Formula	Case	Method	Remark	Result
a-In–Ga–Zn–O with cation ratio In:Ga:Zn = 2:1:3	O atom (bonded to 2 In and 2 Zn; 3.12 Å from the defect) at an O vacancy (charge 0; the missing O was bonded to 3 In and 1 Zn; nearest metals In at 1.7 Å, Zn at 1.9 Å, In at 2.5 Å, In at 2.6 Å and In at 3.2 Å)	LAK on r2SCAN geometries	such values missed their lab check; a learned potential made the glass; includes a lasting rearrangement of the glass	¹⁷O quadrupolar coupling constant C_Q -1.10 MHz
a-In–Ga–Zn–O with cation ratio In:Ga:Zn = 5:1:6	O atom (bonded to 1 In and 3 Zn at 1.92 to 2.18 Å), defect-free, quenched sample 6	r2SCAN with semicore states	such values missed their lab check; a learned potential made the glass	¹⁷O quadrupolar coupling constant C_Q -1.73 MHz
a-InGaZnO4 (cooling rate 3 K/ps)	O atom (bonded to 2 Ga and 1 Zn; 2.56 Å from the defect) at interstitial H (charge +1; as a hydroxyl; nearest metals Ga at 2.3 Å, Ga at 2.6 Å, In at 2.8 Å, Zn at 2.9 Å and In at 3.0 Å)	DFT (r2SCAN)	such values missed their lab check; a learned potential made the glass; includes a lasting rearrangement of the glass	¹⁷O quadrupolar coupling constant C_Q 4.67 MHz; asymmetry ηQ of the quadrupole coupling tensor 0.66
a-In–Ga–Zn–O with cation ratio In:Ga:Zn = 2:3:1	O atom (bonded to 2 In and 1 Zn at 1.85 to 2.16 Å), defect-free, quenched sample 6	r2SCAN with semicore states	such values missed their lab check; a learned potential made the glass	¹⁷O quadrupolar coupling constant C_Q 5.16 MHz
a-In–Ga–Zn–O with cation ratio In:Ga:Zn = 1:2:1	O atom (bonded to 1 In, 1 Ga and 1 Zn; to 2 In and 1 Ga without the defect; 2.75 Å from the defect) at an O vacancy with two H 2.2 and 4.7 Å away (charge +2; as one H on metal and a hydroxyl; the missing O was bonded to 2 In, 1 Ga and 1 Zn; the metals nearest to the vacant site are Zn at 2.0 Å, Ga at 2.1 Å, In at 2.5 Å, In at 2.9 Å and Ga at 3.2 Å)	LAK on r2SCAN geometries	such values missed their lab check; a learned potential made the glass	¹⁷O quadrupolar coupling constant C_Q 3.33 MHz
a-In–Ga–Zn–O with cation ratio In:Ga:Zn = 5:1:3	O atom (bonded to 2 Ga and 2 Zn; 2.86 Å from the defect) at an O vacancy holding one H (charge +1; as H on metal; the missing O was bonded to 3 In and 1 Zn; nearest metals Zn at 1.9 Å, In at 2.1 Å, In at 2.2 Å, In at 2.8 Å and Zn at 3.0 Å)	LAK on r2SCAN geometries	such values missed their lab check; a learned potential made the glass	¹⁷O quadrupolar coupling constant C_Q 1.41 MHz
amorphous In-Zn oxide (In:Zn = 5:1)	O atom (bonded to 4 In; 3.45 Å from the defect) at an O vacancy (charge +2; the missing O was bonded to 1 In and 2 Zn; nearest metals In at 2.2 Å, Zn at 2.3 Å, Zn at 2.5 Å, In at 3.2 Å and In at 3.7 Å)	LAK on r2SCAN geometries	such values missed their lab check; a learned potential made the glass	¹⁷O quadrupolar coupling constant C_Q 1.77 MHz
am-Ga2O3	O atom (bonded to 2 Ga; 2.70 Å from the defect) at an O vacancy (charge 0; the missing O was bonded to 3 Ga; nearest metals Ga at 1.6 Å, Ga at 1.6 Å, Ga at 2.7 Å, Ga at 3.1 Å and Ga at 3.6 Å)	LAK on r2SCAN geometries	such values missed their lab check; a learned potential made the glass	¹⁷O quadrupolar coupling constant C_Q -5.12 MHz
amorphous Ga-Zn oxide (Ga:Zn = 1:5)	O atom (bonded to 1 Ga and 3 Zn; 2.49 Å from the defect) (the lower in coupling of 2 such) at an O vacancy holding one H (charge +1; as H on metal; the missing O was bonded to 5 Zn; nearest metals Zn at 1.9 Å, Zn at 2.3 Å, Zn at 2.3 Å, Zn at 2.4 Å and Zn at 2.7 Å)	DFT (r2SCAN)	such values missed their lab check; a learned potential made the glass	¹⁷O quadrupolar coupling constant C_Q -3.62 MHz; asymmetry ηQ of the quadrupole coupling tensor 0.20
amorphous In-Ga-O with In:Ga = 1:5	O atom (bonded to 1 In and 2 Ga; 2.68 Å from the defect) at an O vacancy (charge +2; the missing O was bonded to 3 Ga; nearest metals Ga at 2.1 Å, Ga at 2.3 Å, Ga at 2.7 Å, Ga at 2.7 Å and Ga at 3.8 Å)	HSE06 on r2SCAN geometries	such values missed their lab check; a learned potential made the glass	¹⁷O quadrupolar coupling constant C_Q 4.80 MHz
a-In–Ga–Zn–O with cation ratio In:Ga:Zn = 3:1:1	O atom (bonded to 3 In and 1 Ga; 2.84 Å from the defect) at an O vacancy holding one H (charge -1; as H on metal; the missing O was bonded to 4 In; nearest metals In at 2.2 Å, In at 2.3 Å, In at 2.5 Å, In at 2.6 Å and Ga at 3.5 Å)	LAK on r2SCAN geometries	such values missed their lab check; a learned potential made the glass; it may ionize in a larger cell; metals trap two of the electrons, and in HSE06 such forms are almost never as stable as charge +1	¹⁷O quadrupolar coupling constant C_Q -2.70 MHz
amorphous In-Zn oxide (In:Zn = 2:1)	O atom (bonded to 1 In and 3 Zn at 1.96 to 2.12 Å) (the higher in coupling of 2 such), defect-free, quenched sample 7	LAK on r2SCAN geometries	such values missed their lab check; a learned potential made the glass; the sign means little, as η is near 1	¹⁷O quadrupolar coupling constant C_Q -2.27 MHz
amorphous Ga-Zn oxide (Ga:Zn = 1:1)	O atom (bonded to 2 Ga and 2 Zn; to 2 Ga and 1 Zn without the defect; 2.50 Å from the defect) at an O vacancy with one H 2.2 Å away (charge -1; as H on metal; the missing O was bonded to 1 Ga and 3 Zn; the metals nearest to the vacant site are Ga at 1.5 Å, Zn at 1.7 Å, Zn at 1.8 Å, Zn at 2.0 Å and Ga at 3.3 Å)	LAK on r2SCAN geometries	such values missed their lab check; a learned potential made the glass; metals trap two of the electrons	¹⁷O quadrupolar coupling constant C_Q 4.56 MHz
amorphous Ga-Zn-O with Ga:Zn = 5:1	O atom (bonded to 3 Ga at 1.79 to 1.93 Å), defect-free, quenched sample 8	LAK on r2SCAN geometries	such values missed their lab check; a learned potential made the glass	¹⁷O quadrupolar coupling constant C_Q 4.94 MHz
amorphous In-Ga-Zn oxide (In:Ga:Zn = 1:3:6)	O atom (bonded to 1 Ga and 3 Zn; 2.42 Å from the defect) at interstitial H (charge +1; as a hydroxyl; nearest metals Zn at 2.3 Å, Zn at 2.4 Å, Ga at 2.5 Å, Zn at 2.6 Å and Ga at 2.7 Å)	LAK on r2SCAN geometries	such values missed their lab check; a learned potential made the glass; the sign means little, as η is near 1	¹⁷O quadrupolar coupling constant C_Q 2.65 MHz
amorphous In-Ga-O with In:Ga = 3:1	O atom (bonded to 4 In; 2.90 Å from the defect) at an O vacancy holding two H (charge +2; as one H on metal and a hydroxyl; the missing O was bonded to 4 In; nearest metals In at 2.2 Å, In at 2.2 Å, In at 2.2 Å, In at 2.7 Å and In at 3.8 Å)	HSE06 on r2SCAN geometries	such values missed their lab check; a learned potential made the glass	¹⁷O quadrupolar coupling constant C_Q -2.02 MHz